{"compound": "lone hafnium adatom on otherwise adsorbate-free β-Mo2N(001)", "method": "rev-vdW-DF2", "shortest adatom–N bond length at the saddle point of the hop with the lowest activation energy [Å]": 2.47, "vertical distance above the clean surface's outermost atom at the saddle of the minimum-barrier hop [Å]": 1.64, "QTAIM (Bader) charge at the saddle point of the lowest-barrier hop [e]": 0.71, "absolute Hirshfeld spin moment of the adatom at the saddle point of the easiest hop [μB]": 0.00}
{"compound": "lone yttrium adatom on otherwise adsorbate-free β-Si3N4(0001)", "method": "r²SCAN+rVV10", "remark": "the surface is metastable, as it has a lower form", "shortest adatom–N bond length at the saddle point of the hop with the lowest activation energy [Å]": 2.05, "vertical distance above the clean surface's outermost atom at the saddle of the minimum-barrier hop [Å]": 1.46, "QTAIM (Bader) charge at the saddle point of the lowest-barrier hop [e]": 1.65, "absolute Hirshfeld spin moment of the adatom at the saddle point of the easiest hop [μB]": 0.14}